First-principles data

HISS gives Rb2AsOF5 (I4mm) (-1% biaxial strain in the (110) plane) a calculated smallest direct gap of 6.508 eV.
DFT-r2SCAN predicts that YSc2InN (P4/mmm) has a ρ(300 K) of 25.5 μΩ·cm.